antiperovskite La3InN [Pm-3m], at p = 1 GPa; PBE; density of states within about 0.2 eV of the Fermi level 0.513 states/eV per atom
MgAg4Sn [F-43m], lattice fixed to that of MgCu4Sn; LDA (remark: doubtful); density of states within about 0.2 eV of the Fermi level 0.124 states/eV per atom
half-Heusler MgAuSn, at p = 6 GPa; PBE+D3(BJ); density of states within about 0.2 eV of the Fermi level 0.310 states/eV per atom; mean Fermi velocity 11.04 10⁵ m/s
MnP-type NiSi [Pnma]; PBE; density of states within about 0.2 eV of the Fermi level 0.256 states/eV per atom; energy relative to the P213 structure -96.63 meV/atom
Ru [Fm-3m]; WC; density of states within about 0.2 eV of the Fermi level 1.051 states/eV per atom; mean Fermi velocity 6.949 10⁵ m/s
VFeC [P3m1], uniaxial [0001] strain of +1.6%, laterally clamped; PBEsol; density of states within about 0.2 eV of the Fermi level 0.942 states/eV per atom; mean Fermi velocity 2.302 10⁵ m/s; spin polarisation near the Fermi level 16.92 %; largest spin moment on one atom 1.007 μB; energy relative to the unstrained cell 2.740 meV/atom; uniaxial stress, positive in tension 5.711 GPa
Ga4As3Bi [Pmm2], (001)-plane biaxial strain: +1.5%, cell clamped out of plane; PBEsol; density of states within about 0.2 eV of the Fermi level 0.022 states/eV per atom; energy relative to the unstrained cell 4.180 meV/atom; mean in-plane stress, positive in tension 1.900 GPa
B2 CoAl, at p = 9 GPa; PBE; density of states within about 0.2 eV of the Fermi level 0.389 states/eV per atom; mean Fermi velocity 2.953 10⁵ m/s
Pt2SSeTe2 [Pm], +2% biaxial strain in the (001) plane; LDA; density of states within about 0.2 eV of the Fermi level 0.330 states/eV per atom
FeIrMn2 [Fm-3m], [001] axis strained uniaxially by +0.5%; PBEsol; density of states within about 0.2 eV of the Fermi level 0.955 states/eV per atom; mean Fermi velocity 2.952 10⁵ m/s; spin polarisation near the Fermi level 80.73 %; largest spin moment on one atom 2.693 μB
HfZr [P-6m2], at p = 6 GPa; PBE; density of states within about 0.2 eV of the Fermi level 0.885 states/eV per atom; mean Fermi velocity 3.089 10⁵ m/s
Na6ZnGa2 [C2/m], lattice fixed to that of Na6ZnSn2; PBEsol; density of states within about 0.2 eV of the Fermi level 0.538 states/eV per atom
Ni2CuZn3 [P4/mmm], (110)-plane biaxial strain: +2%; r2SCAN; density of states within about 0.2 eV of the Fermi level 0.335 states/eV per atom
Ag2GaFeTe4 [I-4], lattice fixed to that of Ag2GaAlTe4; BLYP; density of states within about 0.2 eV of the Fermi level 0.590 states/eV per atom; spin polarisation near the Fermi level -9.44 %; largest spin moment on one atom 3.124 μB
CoFe [Cmmm]; revPBE; density of states within about 0.2 eV of the Fermi level 0.816 states/eV per atom; mean Fermi velocity 3.834 10⁵ m/s; spin polarisation near the Fermi level -60.90 %; largest spin moment on one atom 2.613 μB; vs experimental value: CoFe (CuZn type, Pm-3m): ordered moment = 3 μB (for Fe, ordered state)
Mn3IrAl3Sn [P-6m2], (0001)-plane biaxial strain: -1.6%; PBE (remark: doubtful); density of states within about 0.2 eV of the Fermi level 0.667 states/eV per atom; spin polarisation near the Fermi level -14.41 %